Pd2AgAu (P4/mmm)
functional: DFT (r2SCAN)
plasma frequency: 6.02 eV
rms electron group velocity at E$_{F}$: 7.07 ×10⁵ m/s
product of resistivity and mean free path: 11.0 ×10⁻¹⁶ Ω m²
lowest free-carrier plasma energy: 5.90 eV
maximum Drude plasma frequency: 6.24 eV
product of resistivity and electron mean free path along the most favourable axis: 10.9 ×10⁻¹⁶ Ω m²